Calculated properties

a near-interface Ge dangling bond with two Si and one Ge back-bonds at SiO<sub>2</sub> on strain-relaxed Si<sub>0.5</sub>Ge<sub>0.5</sub>(001) (0.9 Å into the Si0.5Ge0.5 from interface 1, total charge 0, reaction: Ge• + HCl → Ge-Cl + H) was studied in LC-ωPBE (remark: one path at one site in one model; an end point may not be fully relaxed; not checked against measurements), where its total-energy change from separated reactants to separated products equals 1.06 eV.